In the lab, GaAs (F-43m) shows a formation enthalpy of -71 kJ/mol (298 K).
Q: What does r2SCAN give for wurtzite GaAs (P63mc)?
A: The formation energy from the elements is -0.45 eV/atom.

Task: estimate the r2SCAN result for Ag2Cu2Al (Immm).
Answer: formation energy from the elements 0.04 eV/atom

Q: What does PBE give for Al2BiLaO6 (P42/mcm) (remark: doubtful: it includes the strain energy of another functional's geometry)?
A: The formation energy from the elements is -2.68 eV/atom.

Q: What does LDA give for FeMn2CSi (P4/mmm) (remark: doubtful: it includes the strain energy of another functional's geometry)?
A: The formation energy from the elements is -0.20 eV/atom.